Calculated properties

| formula | symmetry | functional | result |
|---|---|---|---|
| As2 Cr2 Cu1 S4 | #156 | r²SCAN | computed band-gap energy 0.00 eV |
| (102)-oriented ordered Hf0.25Zr0.75O2 surface | #111 | r²SCAN | surface formation energy 2.07 J/m^2 |